Compound & System & Functional & Remark & Aluminum 2p3/2 ionisation energy referred to the adsorbate-free surface's vacuum level after calibration against a single measured line [eV] \\
\hline
bare α-Al2O3(0001) & surface Al atom (bonded to H and 3 O; 0.6 Å above the adsorbate-free surface's top heavy atom) beside reacted AlHMe2 (split into CH3Al (on O), H (on Al) and CH3 (on Al)), coverage 0.73 per nm² & r2SCAN ΔSCF on r2SCAN+rVV10 geometries & its lab check passed, but had no case like this; its calibration, in a metal, may not carry over; other products may be lower & 77.82 \\